Calculated properties

C13H21NO4S in C2, No. 5 by r2SCAN+rVV10 -> mean Bader charge (C) 0.16 e, mean Bader charge (H) 0.06 e, mean Bader charge (O) -1.26 e, mean Bader charge (N) -1.33 e, mean Bader charge (S) 3.06 e
NiGeTe in Pmn21 by r2SCAN meta-GGA -> mean interband ε2 from 800 to 2500 nm 24